{"compound": "La₆Li₆BiSb₇", "space_group": "R3", "method": "HSE06", "remark": "doubtful: it includes the strain energy of another functional's geometry", "energy of mixing from La3Li3Bi4 and La3Li3Sb4 in the I-43d structure [meV/atom]": 0.937}